Calculations on an In atom (bonded to 4 O; to 5 O without the defect; 2.73 Å from the defect) at interstitial H (charge -1; as a hydroxyl; nearest metals In at 2.6 Å, In at 2.7 Å, In at 2.7 Å, In at 2.8 Å and In at 2.9 Å) in am-In2O3 with LAK on r²SCAN geometries (remark: such values missed their lab check, which had only other elements; a learned potential made the glass; it may ionize in a larger cell; metals trap two of the electrons, and in HSE06 such forms are almost never as stable as charge +1; includes a lasting rearrangement of the glass) yield a ¹¹⁵In C_Q of -213 MHz.